{"compound": "B8MgSc3", "space_group": "P6/mmm, No. 191", "system": "spin-orbit: if heavy", "method": "DFT-r2SCAN", "ρ_ph(300 K) along the best-conducting direction (r2SCAN, SOC-corrected where applicable) [μΩ-cm]": 13.20, "ρ_max/ρ_min over directions (r2SCAN, SOC-corrected where applicable)": 1.39, "phonon contribution to the resistivity at 77 K from Ziman's formula with the r2SCAN functional and any spin-orbit coupling (SOC) correction [μΩ-cm]": 0.44, "phonon-limited temperature coefficient of resistivity α (300 K) [% per K]": 0.564, "r2SCAN Drude scattering time τ of electrons at 300 K, including any SOC correction [fs]": 15.1, "bare plasma frequency from the r2SCAN functional, after any correction for spin-orbit effects [eV]": 4.47}
{"compound": "Nb2BAs", "space_group": "P63/mmc", "system": "spin-orbit: if heavy", "method": "DFT-r2SCAN", "ρ_ph(300 K) along the best-conducting direction (r2SCAN, SOC-corrected where applicable) [μΩ-cm]": 20.01, "ρ_max/ρ_min over directions (r2SCAN, SOC-corrected where applicable)": 2.22, "phonon contribution to the resistivity at 77 K from Ziman's formula with the r2SCAN functional and any spin-orbit coupling (SOC) correction [μΩ-cm]": 2.92, "phonon-limited TCR at 300 K (r2SCAN, including any SOC correction) [% per K]": 0.428, "r2SCAN Drude scattering time τ of electrons at 300 K, including any SOC correction [fs]": 16.0, "bare plasma frequency from the r2SCAN functional, after any correction for spin-orbit effects [eV]": 3.11}
{"compound": "AlB6MgY", "space_group": "Pmma, No. 51", "system": "spin-orbit: if heavy", "method": "DFT-r2SCAN", "ρ_ph(300 K) along the best-conducting direction (r2SCAN, SOC-corrected where applicable) [μΩ-cm]": 4.10, "ρ_max/ρ_min over directions (r2SCAN, SOC-corrected where applicable)": 2.71, "phonon contribution to the resistivity at 77 K from Ziman's formula with the r2SCAN functional and any spin-orbit coupling (SOC) correction [μΩ-cm]": 0.26, "phonon-limited temperature coefficient of resistivity α (300 K) [% per K]": 0.572, "r2SCAN Drude scattering time τ of electrons at 300 K, including any SOC correction [fs]": 31.0, "bare plasma frequency from the r2SCAN functional, after any correction for spin-orbit effects [eV]": 4.75}
{"compound": "Al4Co3CuSi2", "space_group": "P-3m1, No. 164", "system": "spin-orbit: if heavy", "method": "DFT-r2SCAN", "ρ_ph(300 K) along the best-conducting direction (r2SCAN, SOC-corrected where applicable) [μΩ-cm]": 10.65, "ρ_max/ρ_min over directions (r2SCAN, SOC-corrected where applicable)": 1.19, "phonon contribution to the resistivity at 77 K from Ziman's formula with the r2SCAN functional and any spin-orbit coupling (SOC) correction [μΩ-cm]": 0.85, "phonon-limited TCR at 300 K (r2SCAN, including any SOC correction) [% per K]": 0.417, "r2SCAN Drude scattering time τ of electrons at 300 K, including any SOC correction [fs]": 30.8, "ħω_p (r²SCAN) [eV]": 3.76}
{"compound": "CuAu-type InMg", "system": "spin-orbit: if heavy", "method": "DFT-r2SCAN", "ρ_ph(300 K) along the best-conducting direction (r2SCAN, SOC-corrected where applicable) [μΩ-cm]": 5.06, "ρ_max/ρ_min over directions (r2SCAN, SOC-corrected where applicable)": 1.23, "phonon contribution to the resistivity at 77 K from Ziman's formula with the r2SCAN functional and any spin-orbit coupling (SOC) correction [μΩ-cm]": 1.08, "phonon-limited TCR at 300 K (r2SCAN, including any SOC correction) [% per K]": 0.347, "r2SCAN Drude scattering time τ of electrons at 300 K, including any SOC correction [fs]": 9.8, "bare plasma frequency from the r2SCAN functional, after any correction for spin-orbit effects [eV]": 9.63}
{"compound": "cubic Laves phase Be2Cu", "system": "spin-orbit: if heavy", "method": "DFT-r2SCAN", "ρ_ph(300 K) along the best-conducting direction (r2SCAN, SOC-corrected where applicable) [μΩ-cm]": 4.78, "ρ_max/ρ_min over directions (r2SCAN, SOC-corrected where applicable)": 1.00, "phonon contribution to the resistivity at 77 K from Ziman's formula with the r2SCAN functional and any spin-orbit coupling (SOC) correction [μΩ-cm]": 0.32, "phonon-limited TCR at 300 K (r2SCAN, including any SOC correction) [% per K]": 0.484, "r2SCAN Drude scattering time τ of electrons at 300 K, including any SOC correction [fs]": 29.5, "bare plasma frequency from the r2SCAN functional, after any correction for spin-orbit effects [eV]": 5.89}
{"compound": "AlCu6Zn2", "space_group": "Immm, No. 71", "system": "spin-orbit: if heavy", "method": "DFT-r2SCAN", "ρ_ph(300 K) along the best-conducting direction (r2SCAN, SOC-corrected where applicable) [μΩ-cm]": 3.72, "ρ_max/ρ_min over directions (r2SCAN, SOC-corrected where applicable)": 1.07, "phonon contribution to the resistivity at 77 K from Ziman's formula with the r2SCAN functional and any spin-orbit coupling (SOC) correction [μΩ-cm]": 0.62, "phonon-limited TCR at 300 K (r2SCAN, including any SOC correction) [% per K]": 0.361, "r2SCAN Drude scattering time τ of electrons at 300 K, including any SOC correction [fs]": 16.2, "bare plasma frequency from the r2SCAN functional, after any correction for spin-orbit effects [eV]": 8.88}
{"compound": "Mg2Sc4Zr3N9", "space_group": "Immm", "system": "spin-orbit: if heavy", "method": "DFT-r2SCAN", "ρ_ph(300 K) along the best-conducting direction (r2SCAN, SOC-corrected where applicable) [μΩ-cm]": 17.13, "ρ_max/ρ_min over directions (r2SCAN, SOC-corrected where applicable)": 1.41, "phonon contribution to the resistivity at 77 K from Ziman's formula with the r2SCAN functional and any spin-orbit coupling (SOC) correction [μΩ-cm]": 0.79, "phonon-limited temperature coefficient of resistivity α (300 K) [% per K]": 0.524, "r2SCAN Drude scattering time τ of electrons at 300 K, including any SOC correction [fs]": 21.7, "bare plasma frequency from the r2SCAN functional, after any correction for spin-orbit effects [eV]": 3.30}
{"compound": "GaGeNi", "space_group": "F-43m, No. 216", "system": "spin-orbit: if heavy", "method": "DFT-r2SCAN", "ρ_ph(300 K) along the best-conducting direction (r2SCAN, SOC-corrected where applicable) [μΩ-cm]": 9.58, "ρ_max/ρ_min over directions (r2SCAN, SOC-corrected where applicable)": 1.00, "phonon contribution to the resistivity at 77 K from Ziman's formula with the r2SCAN functional and any spin-orbit coupling (SOC) correction [μΩ-cm]": 1.51, "phonon-limited TCR at 300 K (r2SCAN, including any SOC correction) [% per K]": 0.362, "r2SCAN Drude scattering time τ of electrons at 300 K, including any SOC correction [fs]": 9.3, "bare plasma frequency from the r2SCAN functional, after any correction for spin-orbit effects [eV]": 7.40}
{"compound": "B5CMg3", "space_group": "Cmmm, No. 65", "method": "DFT-r2SCAN", "ρ_ph(300 K) along the best-conducting direction (r2SCAN, SOC-corrected where applicable) [μΩ-cm]": 5.09}
{"compound": "Li2NiSi", "space_group": "P42/mmc, No. 131", "system": "spin-orbit: if heavy", "method": "DFT-r2SCAN", "ρ_ph(300 K) along the best-conducting direction (r2SCAN, SOC-corrected where applicable) [μΩ-cm]": 11.71, "ρ_max/ρ_min over directions (r2SCAN, SOC-corrected where applicable)": 1.06, "phonon contribution to the resistivity at 77 K from Ziman's formula with the r2SCAN functional and any spin-orbit coupling (SOC) correction [μΩ-cm]": 1.24, "phonon-limited TCR at 300 K (r2SCAN, including any SOC correction) [% per K]": 0.407, "r2SCAN Drude scattering time τ of electrons at 300 K, including any SOC correction [fs]": 19.8, "bare plasma frequency from the r2SCAN functional, after any correction for spin-orbit effects [eV]": 4.51}
{"compound": "MgN4Sc4", "space_group": "I4/mmm, No. 139", "system": "spin-orbit: if heavy", "method": "DFT-r2SCAN", "ρ_ph(300 K) along the best-conducting direction (r2SCAN, SOC-corrected where applicable) [μΩ-cm]": 37.85, "ρ_max/ρ_min over directions (r2SCAN, SOC-corrected where applicable)": 2.13, "Ziman resistivity ρ_e-ph at T = 77 K [μΩ-cm]": 1.78, "phonon-limited TCR at 300 K (r2SCAN, including any SOC correction) [% per K]": 0.507, "r2SCAN Drude scattering time τ of electrons at 300 K, including any SOC correction [fs]": 38.2, "bare plasma frequency from the r2SCAN functional, after any correction for spin-orbit effects [eV]": 1.67}